- GeAs2CSe5 in P3m1: hybrid DFT (HSE06) (remark: doubtful: the step to a band edge, which was taken from another method's bands, may not hold here) theoretical band-gap energy 0.21 eV
- monoclinic DyTaO₄ in P2/c, monoclinic: PBE0 theoretical band-gap energy 6.33 eV
- hexagonal GaB₅N₆ in P6̄2m, hexagonal, -0.8% (112̄0) biaxial strain: HSE06@PBE theoretical band-gap energy 5.21 eV
- tetragonal Hf₂ZrSiO₈ in I4̄m2, tetragonal, (001) plane strained biaxially by +1.5%, remaining dimensions unchanged: hybrid DFT (HSE06) theoretical band-gap energy 5.93 eV
- Al2TeO6 in P-421m: DFT-PBE theoretical band-gap energy 0.00 eV
- MoO3-II in P21/m, +1% uniaxial strain along [010], other dimensions held: HSE06@PBE theoretical band-gap energy 3.30 eV [experimental value: unstrained MoO3 (α, orthorhombic): band gap 3.0 eV (bulk, approximate value)]
- tetragonal Al₃PAs₂ in I4̄m2, tetragonal, +2.25% axial strain in the [100] direction: HSE06@PBE theoretical band-gap energy 1.95 eV
- monoclinic InAlO₃ in C2/m, monoclinic, +4.5% axial strain in the [001] direction: HSE06@PBE theoretical band-gap energy 4.03 eV